DFT results

| Compound | Symmetry | System | Theory | Remark | Highest zone-center phonon frequency [cm⁻¹] |
|---|---|---|---|---|---|
| orthorhombic NbPt | Pnma | - | r2SCAN | without LO-TO splitting | 234 |
| monoclinic TaAu3Ni | C2/c | - | PET-OMat-S (machine-learned potential) | without LO-TO splitting | 177 |
| tetragonal LiHg2GaTe4 | I-42m | - | PET-OMat-S (machine-learned potential) | without LO-TO splitting | 284 |
| Au4CuAg4 | I-42m | - | MACE-MPA-0 (machine-learned potential) | without LO-TO splitting | 198 |
| orthorhombic CrPd3As2 | Ibam | - | PET-OMat-S (machine-learned potential) | without LO-TO splitting | 296 |
| cubic Fe4CoRh | F-43m | - | PBEsol | without LO-TO splitting | 427 |
| tetragonal Zn2MgSi2O7 | P-42_1m | - | SevenNet-0 (machine-learned potential) | without LO-TO splitting | 1040 |
| Hf3TaTi4 | P4/mmm | - | MACE-MPA-0 (machine-learned potential) | without LO-TO splitting | 216 |
| triclinic C17H13F3O5S | P-1 | at a pressure of 0.5 GPa | CHGNet 0.3.0+D3(BJ) (machine-learned potential) | without LO-TO splitting | 3203 |
| TiCo4Ni | F-43m | - | MACE-MPA-0 (machine-learned potential) | without LO-TO splitting | 362 |
| monoclinic Mg3SnPb2As3Sb3 | Cm | - | PBEsol | without LO-TO splitting | 295 |
| triclinic C22H18Cl2N2Pd | P-1 | at a pressure of 2 GPa | r²SCAN+D3(BJ) | without LO-TO splitting | 3224 |
| monoclinic C2H8N4O3 | P2_1/c | at a pressure of 0.5 GPa | r²SCAN+D3(BJ) | without LO-TO splitting | 3525 |
| tetragonal Mg2Pd5P2 | P4/mmm | - | PBEsol | without LO-TO splitting | 510 |
| C12H9NOS2 | P21/c | at 1 GPa | r²SCAN+D3(BJ) | without LO-TO splitting | 3286 |
| Mn2Fe3Al4 | P-3m1 | - | PBEsol | without LO-TO splitting | 392 |
| rhombohedral CdSnO3 | R32 | - | PBEsol+D3(BJ) | without LO-TO splitting | 620 |
| FeCo7 | P-6m2 | - | PBEsol | without LO-TO splitting | 305 |
| tetragonal SmHfSi | I4/mmm | - | SevenNet-l3i5 (machine-learned potential) | without LO-TO splitting | 240 |
| cubic Sn7Te | Fm-3m | - | PBEsol | without LO-TO splitting | 98 |
| rhombohedral Ga3Al5N7As | R3m | - | MACE-MPA-0 (machine-learned potential) | without LO-TO splitting | 789 |
| tetragonal PdCu2Al3 | P4/mmm | - | MACE-MPA-0 (machine-learned potential) | without LO-TO splitting | 316 |
| Ru4SiGe | Pmn21 | - | PBEsol | without LO-TO splitting | 369 |
| Cu3ClI2 | Imm2 | - | r2SCAN | without LO-TO splitting | 208 |
| tetragonal BaAl4 | I4/mmm | +0.75% (001) biaxial strain | PBEsol | without LO-TO splitting | 341 |
| monoclinic RhTeBr | C2/m | - | PET-OMat-S+D3(BJ) (machine-learned potential) | without LO-TO splitting | 235 |
| tetragonal ordered Mg0.5Cd0.25Hg0.25Se | I-42m | - | PBEsol | without LO-TO splitting | 276 |
| Pt5PbP | P4/mmm | - | MACE-MPA-0 (machine-learned potential) | without LO-TO splitting | 324 |
| trigonal YAgMo2O8 | P-3m1 | - | PBEsol | without LO-TO splitting | 962 |
| LiSiNO | Pmmn | - | PBEsol | without LO-TO splitting | 833 |
| monoclinic Cd6S3SeTe2 | Cm | - | Stillinger-Weber (force field) | without LO-TO splitting | 361 |
| orthorhombic Ag7Cu | Cmmm | - | PET-MAD-S 1.6 (machine-learned potential) | without LO-TO splitting | 165 |